Calculated properties

Formula & Space group & Theory & Result \\
\hline
Na3Ag3CoCl8 & R-3m & r²SCAN+U & Co–Cl nearest-neighbor distance 2.49 Å; Ag–Cl nearest-neighbor distance 2.77 Å; Na–Cl nearest-neighbor distance 2.77 Å \\
Ti2Ta4C3S3 & C2/c & r2SCAN meta-GGA & Ti–C nearest-neighbor distance 2.16 Å; Ta–C nearest-neighbor distance 2.17 Å; Ti–S nearest-neighbor distance 2.56 Å \\
VFe$_2$Pt$_6$ & Fmmm & r2SCAN meta-GGA & Fe–Pt nearest-neighbor distance 2.63 Å; V–Pt nearest-neighbor distance 2.65 Å \\
La$_2$Ni$_2$GeSi & P$\bar{6}$m2 & r2SCAN meta-GGA & Ni–Ge nearest-neighbor distance 2.36 Å; Ni–Si nearest-neighbor distance 2.36 Å; La–Si nearest-neighbor distance 3.19 Å \\
Y$_4$Zr & I4/m & r2SCAN meta-GGA & shortest Y–Y bond length 3.46 Å; Y–Zr nearest-neighbor distance 3.49 Å \\
C$_{11}$H$_9$Cl$_2$NO$_6$ & P$\bar{1}$ & r²SCAN+rVV10 & H–O nearest-neighbor distance 0.97 Å; H–N nearest-neighbor distance 1.04 Å; C–H nearest-neighbor distance 1.08 Å; C–O nearest-neighbor distance 1.22 Å; shortest C–C bond length 1.36 Å; C–Cl nearest-neighbor distance 1.72 Å \\
Ba$_6$AsP$_2$ & C2/m & r²SCAN+rVV10 & Ba–P nearest-neighbor distance 3.18 Å; Ba–As nearest-neighbor distance 3.23 Å \\
La$_2$Ga$_2$Sn & P4/mbm & r2SCAN meta-GGA & shortest Ga–Ga bond length 2.56 Å; Ga–Sn nearest-neighbor distance 2.98 Å; La–Ga nearest-neighbor distance 3.20 Å \\